Simulation summary

tetragonal Ag2 Al1 Mn1 Se4 (I-4, no. 82) was studied in r²SCAN+rVV10, where its rms displacement along one axis at 298 K (Ag) equals 0.184 Å, its rms displacement along one axis at 298 K (Mn) equals 0.141 Å, its rms displacement along one axis at 298 K (Al) equals 0.135 Å and its rms displacement along one axis at 298 K (Se) equals 0.144 Å. Within r²SCAN, Ba7Ti2Ta4O21 (R-3m) is found to have a rms displacement along one axis at 298 K (Ba) of 0.079 Å, a rms displacement along one axis at 298 K (Ti) of 0.064 Å, a rms displacement along one axis at 298 K (Ta) of 0.060 Å and a rms displacement along one axis at 298 K (O) of 0.086 Å. Within r²SCAN, tetragonal As4 Be1 Sn2 Zn1 (I-42m, no. 121) is found to have a rms displacement along one axis at 298 K (Be) of 0.102 Å, a rms displacement along one axis at 298 K (Zn) of 0.106 Å, a rms displacement along one axis at 298 K (Sn) of 0.090 Å and a rms displacement along one axis at 298 K (As) of 0.089 Å. BaSr2CaTe4 (P2/m) was studied in r²SCAN+rVV10, where its rms displacement along one axis at 298 K (Ba) equals 0.105 Å, its rms displacement along one axis at 298 K (Sr) equals 0.110 Å, its rms displacement along one axis at 298 K (Ca) equals 0.121 Å and its rms displacement along one axis at 298 K (Te) equals 0.108 Å.